Simulation summary

| crystal | system | theory | remark | E_B(Co 2p3/2) (E_F = 0, calibrated to one experimental line) [eV] |
|---|---|---|---|---|
| clean Si-Co-Si trilayer-terminated CoSi2(111) | surface Co atom (bonded to 7 Si, and to Hf of the adsorbate; 0.5 Å below the adsorbate-free surface's top heavy atom) beside intact adsorbed HfI4, coverage 0.91 per nm² | RPBE ΔSCF on r2SCAN+rVV10 geometries | its lab check passed, but had no case like this; its calibration, in a metal, may not carry over; at best metastable, as a reacted form is lower | 778.77 |